crystal & space group & method & computed band gap including spin-orbit coupling [eV] \\
\hline
Y4SiTe2S & P2/m, #10 & HSE & 0.00 \\